Within MS2, neutral manganese on the hafnium site in HfTiMn<sub>4</sub> [F-43m] (24-atom supercell) (remark: doubtful) is found to have a density of states within about 0.4 eV of the Fermi level of 0.672 states/eV per atom, a spin polarisation near the Fermi level of 7.98 %, a net spin moment of the cell of 18.03 μB and a largest spin moment on one atom of 3.531 μB.
Au<sub>3</sub>Cd<sub>5</sub> [C2/c] was studied in r²SCAN, where its density of states within about 0.4 eV of the Fermi level equals 0.213 states/eV per atom.
Within r2SCAN+SOC, germanium substituting for silicon (site 3 of 3) in 5H-CaAlSi [P-6m2] (1-in-20 replacement) is found to have a density of states within about 0.4 eV of the Fermi level of 0.317 states/eV per atom.
Within vdW-DF, a neutral Lu vacancy in LuIr3B2 [P6/mmm] (36-atom cell) is found to have a density of states within about 0.4 eV of the Fermi level of 0.358 states/eV per atom.
Within r2SCAN+rVV10, a neutral hafnium vacancy defect in Hf<sub>2</sub>CrRh [P4/mmm] (32-atom supercell) is found to have a density of states within about 0.4 eV of the Fermi level of 0.582 states/eV per atom, a spin polarisation near the Fermi level of -52.56 %, a net spin moment of the cell of 11.83 μB and a largest spin moment on one atom of 2.381 μB.
A neutral gallium vacancy defect in La<sub>3</sub>GaO [P4/mmm] (25-atom supercell) was studied in GGA-PBEsol, where its density of states within about 0.4 eV of the Fermi level equals 0.870 states/eV per atom.
A neutral cobalt vacancy defect (next to 9 Co and 3 Ni) in Co<sub>4</sub>Ni<sub>3</sub> [P6<sub>3</sub>/m] (28-atom supercell) was studied in GGA-PBEsol, where its density of states within about 0.4 eV of the Fermi level equals 1.084 states/eV per atom, its spin polarisation near the Fermi level equals -64.79 %, its net spin moment of the cell equals 32.73 μB and its largest spin moment on one atom equals 1.739 μB.
Thallium substituting for aluminum in LaGa<sub>6</sub>Al [P4/mmm] (1-in-4 replacement) was studied in GGA-PBEsol, where its density of states within about 0.4 eV of the Fermi level equals 0.355 states/eV per atom.
Platinum substituting for iridium in Hf<sub>3</sub>Ir<sub>2</sub>CuAl<sub>3</sub> [P31m] (1-in-6 replacement) was studied in LDA, where its density of states within about 0.4 eV of the Fermi level equals 0.360 states/eV per atom.
Within LDA, a neutral indium vacancy defect in PdCu<sub>2</sub>In [P4/mmm] (32-atom supercell) is found to have a density of states within about 0.4 eV of the Fermi level of 0.338 states/eV per atom.
Within r²SCAN, neutral scandium on the rhodium site (next to 6 Ga, 6 Rh and 2 Sc) in ScRh<sub>4</sub>Ga<sub>3</sub> [Pmmm] (32-atom supercell) is found to have a density of states within about 0.4 eV of the Fermi level of 0.352 states/eV per atom.
Within N12, fluorine substituting for sulfur (6-fold site) in trivanadium tetrasulfide (V<sub>3</sub>S<sub>4</sub>) [P6<sub>3</sub>/m] (1-in-16 replacement) is found to have a density of states within about 0.4 eV of the Fermi level of 0.615 states/eV per atom.
Y<sub>8</sub>Ni<sub>4</sub>Al<sub>3</sub>Ga [I4/mmm] was studied in r²SCAN, where its density of states within about 0.4 eV of the Fermi level equals 0.590 states/eV per atom and its energy of mixing from Y2NiGa and Y2NiAl in the P4/mmm structure equals 2.062 meV/atom.
ZrTi2VS8 [P-1] was studied in HSE06, where its density of states within about 0.4 eV of the Fermi level equals 0.069 states/eV per atom, its spin polarisation near the Fermi level equals 81.30 % and its largest spin moment on one atom equals 1.183 μB.
Within SCAN+rVV10, iridium substituting for platinum (next to 12 Pt) in RhPt<sub>4</sub> [R-3m] (1-in-28 replacement) is found to have a density of states within about 0.4 eV of the Fermi level of 1.454 states/eV per atom.
Within r²SCAN, a neutral palladium vacancy defect in Ti<sub>6</sub>PdIn [Pm-3] (32-atom supercell) is found to have a density of states within about 0.4 eV of the Fermi level of 1.231 states/eV per atom.